First-principles data

metallic silver (Ag) (space group Fm-3m), in tension along [100], other stresses relaxed; r2SCAN (remark: past the first instability in r2SCAN); spacing of the Ag-Ag neighbours stretched most by the load at 12.5% strain in tension: 3.037 Å; spacing of the Ag-Ag neighbours stretched most by the load at 15% strain in tension: 3.070 Å; spacing of the Ag-Ag neighbours stretched most by the load at 17.5% strain in tension: 3.104 Å; spacing of the Ag-Ag neighbours stretched most by the load at 20% strain in tension: 3.139 Å; spacing of the Ag-Ag neighbours stretched most by the load at 22.5% strain in tension: 3.176 Å; spacing of the Ag-Ag neighbours stretched most by the load at 25% strain in tension: 3.213 Å